Computed values

formula  system  functional  remark  largest change in C–H bond distance upon adsorption [Å]
Ru(EtCp)2 adsorbed on bare NiSi(010), in the setting Pnma, whose b is the shortest axis  coverage 0.44 per nm², intact  r²SCAN+rVV10  partly dissociated, with a bond stretched by over 18%; the thin slab distorts; the surface is metastable, as it has a lower form  0.067